Compound & Space group & Method & Remark & Pugh ratio (K/G) & Longitudinal wave speed c$_L$ [km s⁻¹] & Transverse sound velocity [km s⁻¹] & Average sound velocity [km s⁻¹] & T$_D$ [K] & Minimum lattice thermal conductivity [W/m·K] \\
\hline
tetragonal NbTiLaGe$_2$ & #119 & r²SCAN & metallic, and in good metals electrons carry most of the heat & 1.92 & 5.11 & 2.83 & 3.15 & 342 & 0.79 \\
monoclinic UBa$_2$K$_3$S$_6$ & #12 & r2SCAN+rVV10 & - & 1.71 & 3.95 & 2.26 & 2.51 & 241 & 0.49 \\
MgTiPdIn & P4mm & r²SCAN & metallic, and in good metals electrons carry most of the heat & 2.16 & 4.56 & 2.44 & 2.73 & 309 & 0.76 \\
triclinic NbCoLaBaO$_6$ & #1 & r2SCAN+U & - & 2.31 & 5.95 & 3.11 & 3.48 & 438 & 1.2 \\